rVV10 run on TaW7 [P-4m2, tetragonal] finished: computed Eg = 0.00 eV
PBE run on Al3CoPtIr [P4mm, tetragonal] finished: volume = 13.4 A^3/atom